DFT results

According to PBEsol, CsKAl2Te4 (space group C2) has a vt (polycrystal) of 1.159 km/s and a Debye temperature from elastic constants of 115.0 K.